| Compound | Symmetry | Method | Result |
|---|---|---|---|
| ZnPdF4 (zinc palladium fluoride) | No. 15 | DFT (r2SCAN) | nearest-neighbour bond length d(Zn–F) 2.00 angstrom; nearest-neighbour bond length d(Pd–F) 2.17 angstrom |
| YCuTeS | No. 166 | DFT (r2SCAN) | nearest-neighbour bond length d(Cu–Te) 2.62 angstrom; nearest-neighbour bond length d(Y–S) 2.66 angstrom |
| BiCoSeO6 | No. 163 | r2SCAN+U | nearest-neighbour bond length d(Se–O) 1.81 angstrom; nearest-neighbour bond length d(Co–O) 1.89 angstrom; nearest-neighbour bond length d(Bi–O) 2.36 angstrom |
| Cs2RbMn2Br7 (cesium rubidium manganese bromide) | No. 139 | r2SCAN+U+rVV10 | nearest-neighbour bond length d(Mn–Br) 2.65 angstrom; nearest-neighbour bond length d(Cs–Br) 3.59 angstrom; nearest-neighbour bond length d(Rb–Br) 3.71 angstrom |
| intermetallic CaZnAl | No. 166 | DFT (r2SCAN) | nearest-neighbour bond length d(Zn–Al) 2.70 angstrom; NN Al–Al separation 2.81 angstrom; nearest-neighbour bond length d(Ca–Zn) 3.14 angstrom; nearest-neighbour bond length d(Ca–Al) 3.26 angstrom |
| Y2Cr4Ge3C3 | No. 15 | DFT (r2SCAN) | nearest-neighbour bond length d(Cr–C) 2.01 angstrom; nearest-neighbour bond length d(Y–C) 2.39 angstrom; NN Ge–Ge separation 2.71 angstrom |
| Na4LiBr5 | C2/m | r2SCAN+rVV10 | nearest-neighbour bond length d(Li–Br) 2.81 angstrom; nearest-neighbour bond length d(Na–Br) 2.91 angstrom |
| Cs2Mo2O5(HAsO4)2·H2O | No. 2 | DFT (r2SCAN) | nearest-neighbour bond length d(H–O) 0.97 angstrom; nearest-neighbour bond length d(As–O) 1.66 angstrom; nearest-neighbour bond length d(Mo–O) 1.70 angstrom; nearest-neighbour bond length d(Cs–O) 3.02 angstrom |
| CuAuO2 (copper gold oxide) | No. 194 | DFT (r2SCAN) | nearest-neighbour bond length d(Cu–O) 2.00 angstrom; nearest-neighbour bond length d(Au–O) 2.02 angstrom |
| Tl3InF4 (thallium indium fluoride) | No. 31 | r2SCAN+rVV10 | nearest-neighbour bond length d(In–F) 2.19 angstrom; nearest-neighbour bond length d(Tl–F) 2.48 angstrom |
| C10H13ClN4O5S2 | No. 2 | r2SCAN+rVV10 | nearest-neighbour bond length d(C–Cl) 1.72 angstrom |
| intermetallic Y5Al3 | No. 193 | DFT (r2SCAN) | nearest-neighbour bond length d(Y–Al) 3.09 angstrom |
| intermetallic WRh2Pt | No. 38 | DFT (r2SCAN) | nearest-neighbour bond length d(W–Rh) 2.69 angstrom; NN Pt–Pt separation 2.72 angstrom |
| Ca2Pt6BP | Pmmn | DFT (r2SCAN) | nearest-neighbour bond length d(Pt–B) 2.09 angstrom; nearest-neighbour bond length d(Pt–P) 2.31 angstrom; nearest-neighbour bond length d(Ca–Pt) 2.97 angstrom |
| Ba5Sr2In5 | R-3m | DFT (r2SCAN) | nearest-neighbour bond length d(Sr–In) 3.36 angstrom; nearest-neighbour bond length d(Ba–In) 3.55 angstrom |
| intermetallic La2PtAu2 | No. 12 | DFT (r2SCAN) | nearest-neighbour bond length d(Pt–Au) 2.77 angstrom; nearest-neighbour bond length d(La–Pt) 2.99 angstrom |